{"compound": "the Ru vacancy on Al/Ru-terminated Os2Al3-type Ru2Al3(110)", "system": "ideal cut", "method": "DFT (r2SCAN)", "remark": "this method missed its lab check on pure metals' adatoms; uses lower magnetic states in which it wasn't relaxed; this ideal face wouldn't be stable in equilibrium", "migration barrier along [-110] [eV]": 1.88, "total activation energy of diffusion (E_form + E_mig) in the [-110] direction, stoichiometric crystal at 300 °C [eV]": 2.35}
{"compound": "Nb", "space_group": "Im-3m", "system": "H migration by the interstitial mechanism, path: the lowest for long-range travel", "method": "DFT (PBEsol)", "remark": "an unconfirmed saddle", "migration barrier [eV]": 0.14}
{"compound": "Ti3SiC2", "space_group": "P63/mmc", "system": "Al migration by the interstitial mechanism", "method": "DFT (r2SCAN)", "remark": "not checked against measurements; a lower, disordered structure isn't counted", "activation energy for migration within the (001) plane [eV]": 0.11, "upper bound on the migration barrier for three-dimensional diffusion [eV]": 7.99, "highest saddle-point energy along the Al diffusion path relative to bulk Al [eV]": 1.54}
{"compound": "cubic NbC (niobium monocarbide)", "space_group": "Fm-3m", "system": "Ru_i diffusion", "method": "RPBE on r2SCAN geometries", "remark": "not checked against measurements; the ideal crystal is unstable in this method", "activation energy for migration in three dimensions [eV]": 1.07, "highest saddle-point energy along the Ru diffusion path relative to bulk Ru [eV]": 8.58}
{"compound": "Y adatom on the Si-terminated (110) surface of CrB-type YSi", "system": "ideal cut, lowest-energy termination", "method": "RPBE", "remark": "the same calculation in r2SCAN missed its lab check on pure metals' adatoms; uses lower magnetic states in which it wasn't relaxed; this ideal face wouldn't be stable in equilibrium", "migration barrier along [001] [eV]": 1.03, "barrier height for migration crosswise to [001] [eV]": 1.22}
{"compound": "NbB2", "space_group": "P6/mmm", "system": "Ru migration by the vacancy mechanism, on Nb's site, paired with a vacancy of Nb", "method": "DFT (r2SCAN)", "remark": "not checked against measurements; the ideal crystal is unstable in this method; an upper bound; a lower path may be missing; activation energies built on it missed their lab check", "activation energy for migration within the (001) plane [eV]": 4.71, "upper bound on the migration barrier for three-dimensional diffusion [eV]": 7.66, "highest saddle-point energy for solute jumps, relative to the most stable solute–vacancy pair [eV]": 2.71}
{"compound": "TiB2", "space_group": "P6/mmm", "system": "Ag migration by the interstitial mechanism", "method": "HSE06 on r2SCAN geometries", "remark": "not checked against measurements; a hybrid on so coarse a k-mesh is unreliable in a metal", "activation energy for migration within the (001) plane [eV]": 2.11}
{"compound": "diffusion of the Al self-interstitial along the Σ7 (321)[-111] symmetric tilt grain boundary in CsCl-type NiAl", "method": "DFT (PBEsol)", "remark": "not checked against measurements; a path might leave an antisite behind; may depend on the cell's width", "migration barrier along [1-45] [eV]": 1.32}
{"compound": "trigonal Ta2N (ditantalum nitride)", "space_group": "P-31m", "system": "vacancy-assisted Sn migration, on Ta's site, paired with a vacancy of Ta", "method": "RPBE on r2SCAN geometries", "remark": "not checked against measurements; activation energies built on it missed their lab check", "activation energy for migration within the (001) plane [eV]": 3.97, "upper bound on the migration barrier for three-dimensional diffusion [eV]": 4.38, "highest saddle-point energy for solute jumps, relative to the most stable solute–vacancy pair [eV]": 1.07}
{"compound": "the Rh adatom on fcc Rh(110)", "system": "in a larger cell of 160 sites, ideal cut", "method": "DFT (PBEsol)", "remark": "the same calculation in r2SCAN missed its lab check", "migration barrier along [-110] [eV]": 0.58, "barrier height for migration crosswise to [-110] [eV]": 0.87}
{"compound": "diffusion of the O vacancy along the (110) twin boundary in monoclinic ZrO2", "system": "charge +2", "method": "hybrid DFT (HSE06)", "remark": "not checked against measurements; no finite-size charge correction; the two grains differ in potential", "migration barrier along [001] [eV]": 0.80, "E_m in the plane, perpendicular to [001] [eV]": 0.93, "migration barrier along the easiest direction, referenced to bulk [eV]": 0.05}
{"compound": "alpha-quartz silica", "system": "B_i diffusion, path: the lowest for long-range travel along one line, charge +3", "method": "DFT (PBEsol)", "remark": "not checked against measurements", "migration barrier [eV]": 0.86}
{"compound": "tetragonal TiAl3 (titanium trialuminide)", "space_group": "I4/mmm", "system": "vacancy-assisted In migration, on Al's site, paired with a vacancy of Al", "method": "DFT (r2SCAN)", "remark": "not checked against measurements; an upper bound; activation energies built on it missed their lab check", "activation energy for migration within the (001) plane [eV]": 0.98, "upper bound on the migration barrier for three-dimensional diffusion [eV]": 1.50, "highest saddle-point energy for solute jumps, relative to the most stable solute–vacancy pair [eV]": 0.76}
{"compound": "tetragonal WSi2 (tungsten disilicide)", "space_group": "I4/mmm", "system": "vacancy-assisted Al migration, on Si's site, paired with a vacancy of Si", "method": "optB86b-vdW on r2SCAN geometries", "remark": "not checked against measurements; activation energies built on it missed their lab check", "activation energy for migration within the (001) plane [eV]": 0.57, "upper bound on the migration barrier for three-dimensional diffusion [eV]": 1.68, "highest saddle-point energy for solute jumps, relative to the most stable solute–vacancy pair [eV]": 0.52}
{"compound": "argutite (germania)", "system": "Cl_i diffusion, path: the lowest for long-range travel along one line, charge +1", "method": "DFT (r2SCAN)", "remark": "not checked against measurements", "migration barrier [eV]": 0.75}
{"compound": "diffusion of the Si vacancy in bulk fluorite CoSi2", "method": "DFT (PBEsol)", "remark": "not checked against measurements", "migration energy [eV]": 1.73}
{"compound": "cubic AlZr3", "space_group": "Pm-3m", "system": "point defect Al_i", "method": "RPBE", "remark": "the same calculation in r2SCAN missed its lab check on diffusion in compounds", "migration barrier [eV]": 0.10, "Q (formation plus migration), stoichiometric crystal at 300 °C [eV]": 3.78}
{"compound": "diffusion of the pair of substitutional Si and a vacancy on Ti sites along the Σ5 (210)[001] symmetric tilt grain boundary in rock-salt TiN", "method": "DFT (PBEsol)", "remark": "not checked against measurements", "migration barrier along [1-20] [eV]": 3.42}
{"compound": "Mo", "space_group": "Im-3m", "system": "Si migration by the vacancy mechanism, path: the lowest for long-range travel, on Mo's site, paired with a vacancy of Mo", "method": "RPBE", "migration barrier [eV]": 1.25}
{"compound": "cubic WN (tungsten mononitride)", "space_group": "Pm-3m", "system": "Si_i diffusion", "method": "optB86b-vdW on r2SCAN geometries", "remark": "not checked against measurements; a structure wasn't relaxed in its final electronic state", "activation energy for migration in three dimensions [eV]": 6.66, "highest saddle-point energy along the Si diffusion path relative to bulk Si [eV]": 6.16}
{"compound": "Ta", "space_group": "Im-3m", "system": "Ta migration by the vacancy mechanism, path: a nearest-neighbour hop", "method": "DFT (r2SCAN)", "migration barrier [eV]": 0.81}
{"compound": "BN", "space_group": "F-43m", "system": "W migration by the interstitial mechanism, path: the lowest for long-range travel, charge +2", "method": "DFT (PBEsol)", "remark": "not checked against measurements", "migration barrier [eV]": 1.95}
{"compound": "CuAu-I ordered In0.5Ga0.5As", "system": "Cl_i diffusion, an ordered alloy, path: the lowest for long-range travel within one plane, charge +1", "method": "hybrid DFT (HSE06)", "remark": "not checked against measurements", "migration barrier [eV]": 1.20}
{"compound": "orthorhombic ZrSi2 (zirconium disilicide)", "space_group": "Cmcm", "system": "Zr–Si vacancy pair", "method": "DFT (PBEsol)", "remark": "the same calculation in r2SCAN missed its lab check on diffusion in compounds; a lower path may exist", "a-axis diffusion barrier [eV]": 2.17, "activation energy for diffusion along a (formation + migration), stoichiometric crystal at 300 °C [eV]": 4.93, "activation energy for migration along [001] [eV]": 2.16, "E_a of diffusion along [001], formation energy included, stoichiometric material at 300 °C [eV]": 4.92}
{"compound": "MgO", "space_group": "Fm-3m", "system": "B migration by the interstitial mechanism, path: the lowest for long-range travel, charge -1", "method": "hybrid DFT (HSE06)", "remark": "not checked against measurements", "migration barrier [eV]": 3.12, "migration volume (positive if pressure raises the barrier) [Å³]": 2.5}
{"compound": "tetragonal Hf2Si (dihafnium silicide)", "space_group": "I4/mcm", "system": "point defect Hf_i", "method": "DFT (PBEsol)", "remark": "the same calculation in r2SCAN missed its lab check on diffusion in compounds; a lower path may exist", "migration barrier in the basal plane [eV]": 0.17, "basal-plane diffusion activation energy Q, E_f + E_m, stoichiometric composition at 300 °C [eV]": 7.17, "activation energy for migration along [001] [eV]": 0.60, "E_a of diffusion along [001], formation energy included, stoichiometric material at 300 °C [eV]": 7.60}
{"compound": "Si surface vacancy on C40 TaSi2(10-12) (Si-terminated)", "system": "ideal cut, lowest-energy termination", "method": "RPBE", "remark": "the same calculation in r2SCAN missed its lab check on pure metals' adatoms; a lower path may exist; uses lower magnetic states in which it wasn't relaxed; this ideal face wouldn't be stable in equilibrium", "barrier height for migration crosswise to [010] [eV]": 1.47, "diffusion activation energy Q = E_f + E_m across [010], stoichiometric crystal at 300 °C [eV]": 2.21}
{"compound": "θ-TaN", "space_group": "P-6m2", "system": "In migration by the vacancy mechanism, path: the lowest for long-range travel within one plane, on Ta's site, paired with a vacancy of Ta", "method": "DFT (PBEsol)", "remark": "not checked against measurements", "migration barrier [eV]": 3.78}
{"compound": "wurtzite GaN", "space_group": "P63mc", "system": "Hf migration by the vacancy mechanism, path: the lowest for long-range travel within one plane, on Ga's site, paired with a vacancy of Ga, charge -2", "method": "DFT (r2SCAN)", "remark": "not checked against measurements", "migration barrier [eV]": 2.52}
{"compound": "Ru self-adatom on hcp Ru(11-21)", "system": "in a larger cell of 140 sites, ideal cut", "method": "DFT (PBEsol)", "remark": "the same calculation in r2SCAN missed its lab check; this ideal face wouldn't be stable in equilibrium", "migration barrier along [1-10] [eV]": 1.13, "barrier height for migration crosswise to [1-10] [eV]": 1.13}
{"compound": "4H-silicon carbide", "space_group": "P63mc", "system": "N–vacancy pair moving on the Si sublattice, path: the lowest for long-range travel within one plane, charge -2", "method": "hybrid DFT (HSE06)", "remark": "not checked against measurements", "migration barrier [eV]": 6.18, "migration volume (positive if pressure raises the barrier) [Å³]": 7.8}
{"compound": "hexagonal VN (vanadium nitride)", "space_group": "P-6m2", "system": "Cu_i diffusion", "method": "DFT (r2SCAN)", "remark": "not checked against measurements", "activation energy for migration in three dimensions [eV]": 2.97, "highest saddle-point energy along the Cu diffusion path relative to bulk Cu [eV]": 11.65}